tetragonal ordered Ga$_{0.5}$Al$_{0.5}$N [P4/mmm, #123] (-3% uniaxial strain along [100]) was studied in SCAN0, where its computed smallest direct gap equals 4.914 eV.